First-principles data

Ge at the coincidence interface of Mo(110) with N-terminated TiN(111), substituting for Mo 2.9 Å from the interface plane, one solute atom per 0.98 nm², matched at 14:13 surface cells, rotated by 0.8°, TiN strained by 0.2% and -2.7% | DFT (r2SCAN) (remark: not checked against measurements; an idealized interface, with no sites tried inside the TiN) | solute segregation energy, referenced to a substitutional site in bulk Mo (negative values favour segregation) -0.13 eV
Ni at the Σ17 (530)/[001] STGB of body-centered cubic Mo, solute on the Mo site 1.9 Å away from the interface plane, boundary area of 0.87 nm² per solute atom | DFT (r2SCAN) (remark: this method missed its lab check) | solute segregation energy, referenced to a substitutional site in bulk Mo (negative values favour segregation) -0.40 eV